Computed values

crystal  symmetry  case  method  result
cubic HfPdCuGa  F-43m  -  HISS  DOS near EF (about ±0.4 eV) 0.249 states/eV per atom
Hf3Co2Au3  P-62m  Li substituting for Au, 1 in 9  DFT (PBEsol)  DOS near EF (about ±0.4 eV) 0.649 states/eV per atom
tetragonal RhAl3  P42/mnm  Fe on the Rh site, 1 out of 8  r2SCAN meta-GGA  DOS near EF (about ±0.4 eV) 0.252 states/eV per atom
rhombohedral ordered Sn0.125Ge0.75Si0.125  R3m  Al on the Ge site (site 1 of 6), 1 out of 24  MS-B86bl  DOS near EF (about ±0.4 eV) 0.126 states/eV per atom
monoclinic PtTe2  C2/m  Ga on the Pt site, 1 out of 12  rVV10  DOS near EF (about ±0.4 eV) 0.342 states/eV per atom
tetragonal ordered Sr0.5Ca2.5Mg2  P4/mmm  Zr on the Ca site (site 2 of 3), 1 out of 20  HSE06 hybrid DFT  DOS near EF (about ±0.4 eV) 0.764 states/eV per atom
cubic MnAl  Pm-3m  Be on the Mn site, 12.5% Be substitution  r2SCAN meta-GGA  DOS near EF (about ±0.4 eV) 0.503 states/eV per atom; spin polarization near EF -49.63 %; total spin magnetic moment of the cell 22.42 Bohr magnetons; maximum local spin moment 3.372 Bohr magnetons
monoclinic Ca4AlSn3  C2/c  -  HSE06 hybrid DFT  DOS near EF (about ±0.4 eV) 0.187 states/eV per atom